Simulation summary

formula & system & functional & smallest bond length r(Zr–O) to a ligand carboxyl group [Å] & longest bonded Zr–O(carboxy) distance [Å] & Zr-N(amino) bond length [Å] & shortest bond distance r(Zr–OH) [Å] & largest Zr–O(hydroxido) bond distance [Å] & distance from Zr to the nearest coordinated water oxygen [Å] \\
\hline
aqueous [Zr(C4H5NO4)(OH)2(H2O)2] & distorted pentagonal bipyramidal, singlet, ligand bound by 1 amine N and 2 carboxyl O; ligand, in any protonation state: L-aspartate & B3LYP-D4/C-PCM with no outer waters & 2.138 & 2.197 & 2.384 & 1.997 & 2.034 & 2.311 \\